* AgAuBa2Sb2 [P-6m2, hexagonal]: HSE electronic density of states near the Fermi level (within about 0.4 eV) 0.040 states/eV per atom
* ordered Ni7Ga0.5Al0.5 [P4/mmm, tetragonal], neutral Ni vacancy defect (site 2 of 5), supercell size: 32 atoms: GGA-PBEsol electronic density of states near the Fermi level (within about 0.4 eV) 1.306 states/eV per atom, spin polarization ratio near the Fermi energy -39.16 %, total spin moment per cell 11.25 μ_B, largest atomic spin magnetic moment 0.569 μ_B